| Compound | System | Theory | Remark | Result |
|---|---|---|---|---|
| AlN (aluminium nitride) | N-site C, q = +5, C relaxed off-site to a vacancy–interstitial-like geometry, no electron–phonon scattering, defect density 1e20 cm⁻³, isotropic average | r²SCAN + T-matrix and Boltzmann transport | this method missed its lab check on dopants that give free carriers; the defect's scattering is probably a little low | kL (T = 200 K) 138 W/(m K); kL (T = 400 K) 79.1 W/(m K); kL (T = 600 K) 59.7 W/(m K) |
| atomic I adsorbed on Al/Cu-terminated θ-CuAl2(101) | - | rev-vdW-DF2 | this method missed its lab check | surface binding energy of the adsorbate, Eb (negative if bound) -2.86 eV; formation energy with HI(g) and H2(g) as reference states -1.73 eV |
| gaseous SiI(OMe)2 | name: iododimethoxosilicon | binary-encounter-Bethe (BEB) theory on G0W0 levels//ωB97X-D3(BJ) | this method missed its lab check | maximum total electron ionization cross section σ_max 17.8 Å² |
| step Si2H6* + Br* → SiH3SiH2* + HBr* on the C54 TiSi2(131) surface terminated by Si/Ti (setting a < b < c) | - | r²SCAN+rVV10//rev-vdW-DF2 | not checked against measurements; an adsorbate has partly split | reaction energy at infinite separation of the adsorbed species 1.00 eV |